{"formula": "In2PAs", "sg": "I-42d", "case": "+0.5% uniaxial strain along [001]", "xc": "HSE06", "computed smallest direct gap [eV]": 0.643}
{"formula": "AgPd", "sg": "P3m1", "case": "-2.4% isotropic strain within the (11-20) plane", "xc": "AM05", "mean Fermi velocity ⟨vF⟩ [10⁵ m/s]": 4.308, "energy difference ΔE with respect to the unstrained lattice [meV atom⁻¹]": 11.47, "mean in-plane stress σ∥ (positive = tensile) [GPa]": -4.746}